{"formula": "cristobalite-like GeSe₂", "sg": "I-42d, no. 122", "case": "lanthanum substituting for germanium", "xc": "r²SCAN+rVV10", "N_unpaired (q = +1)": 0.0, "N_unpaired (q = 0)": 1, "N_unpaired (q = -1)": 0.0}
{"formula": "α-GeTe", "case": "rhodium substituting for germanium", "xc": "r²SCAN+rVV10", "remark": "the spin is unsure", "N_unpaired (q = -3)": 0.0}
{"formula": "m-HfO₂", "case": "copper interstitial defect", "xc": "r2SCAN", "remark": "the spin is unsure; a lower state may be missing", "N_unpaired (q = +3)": 0.0, "N_unpaired (q = +2)": 1, "N_unpaired (q = +1)": 0.0, "N_unpaired (q = -1)": 0.0, "Cu local moment for q = +2 (PAW sphere) [μ_B]": 0.55}
{"formula": "α-Si3N4", "sg": "P31c", "case": "Ga on Si's site, on the 6c site with 4 N neighbours at a mean 1.73 Å", "xc": "r2SCAN", "N_unpaired (q = 0)": 1, "N_unpaired (q = -1)": 0.0}
{"formula": "tetragonal ZrO₂", "case": "cerium substituting for zirconium", "xc": "r2SCAN", "N_unpaired (q = +2)": 0.0, "N_unpaired (q = 0)": 0.0, "N_unpaired (q = -1)": 1, "Ce local moment for q = -1 (PAW sphere) [μ_B]": 0.91}
{"formula": "monoclinic As2Se3", "sg": "P21/c", "case": "interstitial Mg", "xc": "r²SCAN+rVV10", "remark": "a lower state may be missing", "N_unpaired (q = +2)": 0.0, "N_unpaired (q = +1)": 1, "N_unpaired (q = 0)": 0.0, "Mg local moment for q = +1 (PAW sphere) [μ_B]": 0.00}
{"formula": "InAl₇N₈", "sg": "Cm, no. 8", "case": "tungsten substituting for indium, ordered alloy", "xc": "r2SCAN", "remark": "the spin is unsure", "N_unpaired (q = +3)": 0.0, "N_unpaired (q = +2)": 1, "N_unpaired (q = +1)": 2, "N_unpaired (q = 0)": 3, "N_unpaired (q = -1)": 4, "W local moment for q = +2 (PAW sphere) [μ_B]": 0.78}
{"formula": "GaAl₇N₈", "sg": "Cm, no. 8", "case": "boron substituting for aluminum, chemically ordered alloy, 4b site, 4 N neighbors, mean bond length 1.89 Å", "xc": "r2SCAN", "N_unpaired (q = +1)": 1, "N_unpaired (q = 0)": 0.0}
{"formula": "trigonal Te", "case": "substitutional tin", "xc": "r²SCAN+rVV10", "N_unpaired (q = -1)": 1, "N_unpaired (q = -2)": 0.0, "Sn local moment for q = -1 (PAW sphere) [μ_B]": 0.07}
{"formula": "rutile TiO₂", "case": "cobalt interstitial defect", "xc": "r2SCAN", "remark": "a lower state may be missing", "N_unpaired (q = +4)": 1, "N_unpaired (q = +3)": 0.0, "N_unpaired (q = +2)": 1, "N_unpaired (q = +1)": 2, "Co local moment for q = +4 (PAW sphere) [μ_B]": 0.76, "Co local moment for q = +2 (PAW sphere) [μ_B]": 0.97}
{"formula": "rhombohedral YOF", "case": "silicon substituting for fluorine", "xc": "r2SCAN", "N_unpaired (q = +5)": 0.0, "N_unpaired (q = +3)": 0.0, "N_unpaired (q = +1)": 0.0, "N_unpaired (q = 0)": 1, "N_unpaired (q = -1)": 0.0, "N_unpaired (q = -2)": 1}
{"formula": "hexagonal La₂O₃", "sg": "P-3m1, no. 164", "case": "silver interstitial defect", "xc": "r2SCAN", "remark": "the spin is unsure; a lower state may be missing", "N_unpaired (q = +3)": 2, "N_unpaired (q = +2)": 1, "N_unpaired (q = +1)": 0.0, "N_unpaired (q = -1)": 0.0, "Ag local moment for q = +3 (PAW sphere) [μ_B]": 0.44, "Ag local moment for q = +2 (PAW sphere) [μ_B]": 0.27}
{"formula": "zinc blende InSb", "sg": "F-43m, no. 216", "case": "sodium substituting for indium", "xc": "r²SCAN+rVV10", "N_unpaired (q = 0)": 0.0, "N_unpaired (q = -1)": 1, "N_unpaired (q = -2)": 0.0}
{"formula": "ScAl₇N₈", "sg": "Cm, no. 8", "case": "arsenic substituting for nitrogen, ordered compound, not a random alloy, Wyckoff site 2a, 4 × Al at d_avg = 1.94 Å", "xc": "r2SCAN", "remark": "the spin is unsure", "N_unpaired (q = +6)": 0.0, "N_unpaired (q = +2)": 2, "N_unpaired (q = +1)": 1, "N_unpaired (q = 0)": 0.0, "As local moment for q = +2 (PAW sphere) [μ_B]": 0.56}
{"formula": "zinc blende InP", "case": "boron interstitial defect", "xc": "r²SCAN+rVV10", "remark": "the spin is unsure; a lower state may be missing", "N_unpaired (q = +3)": 0.0, "N_unpaired (q = +1)": 0.0, "N_unpaired (q = 0)": 1, "B local moment for q = 0 (PAW sphere) [μ_B]": 0.12}
{"formula": "sinoite (Si₂ON₂)", "case": "titanium interstitial defect", "xc": "r2SCAN", "remark": "the spin is unsure; a lower state may be missing", "N_unpaired (q = +3)": 1, "N_unpaired (q = +2)": 2, "N_unpaired (q = +1)": 3, "N_unpaired (q = -1)": 3, "N_unpaired (q = -3)": 1, "Ti local moment for q = +3 (PAW sphere) [μ_B]": 0.95}
{"formula": "cadmoselite (CdSe)", "case": "phosphorus substituting for selenium", "xc": "r²SCAN+rVV10", "N_unpaired (q = 0)": 1, "N_unpaired (q = -1)": 0.0}
{"formula": "zinc blende GaSb", "sg": "F-43m, no. 216", "case": "arsenic substituting for gallium", "xc": "r²SCAN+rVV10", "N_unpaired (q = +2)": 0.0, "N_unpaired (q = +1)": 1, "N_unpaired (q = 0)": 0.0, "As local moment for q = +1 (PAW sphere) [μ_B]": 0.08}
{"formula": "wurtzite AlN", "sg": "P6₃mc, no. 186", "case": "cobalt substituting for aluminum", "xc": "r2SCAN", "N_unpaired (q = +2)": 0.0, "N_unpaired (q = 0)": 4, "N_unpaired (q = -1)": 3, "N_unpaired (q = -2)": 2, "Co local moment for q = 0 (PAW sphere) [μ_B]": 2.85, "Co local moment for q = -1 (PAW sphere) [μ_B]": 2.48}
{"formula": "molybdenite (MoS₂)", "sg": "P6₃/mmc, no. 194", "case": "lanthanum substituting for molybdenum", "xc": "r²SCAN+rVV10", "remark": "the spin is unsure", "N_unpaired (q = 0)": 1, "N_unpaired (q = -2)": 1, "N_unpaired (q = -3)": 0.0, "La local moment for q = 0 (PAW sphere) [μ_B]": 0.04, "La local moment for q = -2 (PAW sphere) [μ_B]": 0.06}
{"formula": "CuAu-ordered GaAlAs2", "sg": "P-4m2", "case": "Ba on Ga's site, an ordered alloy", "xc": "r2SCAN", "N_unpaired (q = 0)": 1, "N_unpaired (q = -1)": 0.0, "Ba local moment for q = 0 (PAW sphere) [μ_B]": 0.03}
{"formula": "tetragonal PbTiO3", "sg": "P4mm", "case": "N on O's site, on the 2c site with 2 Ti neighbours at a mean 1.97 Å", "xc": "r2SCAN", "remark": "the spin is unsure", "N_unpaired (q = +2)": 1, "N_unpaired (q = -1)": 0.0, "N local moment for q = +2 (PAW sphere) [μ_B]": 0.43}
{"formula": "zinc blende GeSi", "sg": "F-43m, no. 216", "case": "gold substituting for germanium", "xc": "r2SCAN", "N_unpaired (q = 0)": 1, "N_unpaired (q = -1)": 0.0, "N_unpaired (q = -2)": 1, "Au local moment for q = 0 (PAW sphere) [μ_B]": 0.14, "Au local moment for q = -2 (PAW sphere) [μ_B]": 0.13}
{"formula": "Si₂CN₄", "sg": "Aea2, no. 41", "case": "gallium substituting for silicon", "xc": "r2SCAN", "N_unpaired (q = 0)": 1, "N_unpaired (q = -1)": 0.0}
{"formula": "tetragonal BaTiO₃", "sg": "P4mm, no. 99", "case": "aluminum substituting for titanium", "xc": "r2SCAN", "remark": "the perfect host is probably unstable at 0 K", "N_unpaired (q = +1)": 0.0, "N_unpaired (q = 0)": 1, "N_unpaired (q = -1)": 0.0}
{"formula": "zircon-type HfSiO₄", "case": "boron interstitial defect", "xc": "r2SCAN", "remark": "the spin is unsure; a lower state may be missing", "N_unpaired (q = +3)": 0.0, "N_unpaired (q = +1)": 0.0, "N_unpaired (q = -1)": 0.0, "N_unpaired (q = -2)": 1, "N_unpaired (q = -3)": 0.0, "B local moment for q = -2 (PAW sphere) [μ_B]": 0.26}
{"formula": "ZnInGaO₄", "sg": "R3m, no. 160", "case": "silver substituting for gallium", "xc": "r2SCAN", "remark": "the spin is unsure", "N_unpaired (q = 0)": 0.0, "N_unpaired (q = -1)": 1, "Ag local moment for q = -1 (PAW sphere) [μ_B]": 0.45}
{"formula": "wurtzite ZnO", "sg": "P6₃mc, no. 186", "case": "silver substituting for zinc", "xc": "r2SCAN", "remark": "the spin is unsure", "N_unpaired (q = 0)": 1, "N_unpaired (q = -1)": 0.0}
{"formula": "zinc blende AlAs", "case": "iodine substituting for arsenic", "xc": "r2SCAN", "N_unpaired (q = +2)": 0.0, "N_unpaired (q = +1)": 1, "N_unpaired (q = 0)": 0.0, "I local moment for q = +1 (PAW sphere) [μ_B]": 0.00}
{"formula": "wurtzite GaN", "sg": "P6₃mc, no. 186", "case": "tantalum substituting for gallium", "xc": "r2SCAN", "remark": "the spin is unsure", "N_unpaired (q = +2)": 0.0, "N_unpaired (q = +1)": 1}
{"formula": "HfZrO₄", "sg": "P-1, no. 2", "case": "aluminum substituting for hafnium, ordered alloy", "xc": "r2SCAN", "N_unpaired (q = +1)": 0.0, "N_unpaired (q = 0)": 1, "N_unpaired (q = -1)": 0.0}
{"formula": "2H-WSe₂", "sg": "P6₃/mmc, no. 194", "case": "rhodium substituting for tungsten", "xc": "r²SCAN+rVV10", "remark": "the spin is unsure", "N_unpaired (q = +1)": 0.0, "N_unpaired (q = -1)": 0.0, "N_unpaired (q = -2)": 1, "Rh local moment for q = -2 (PAW sphere) [μ_B]": 0.14}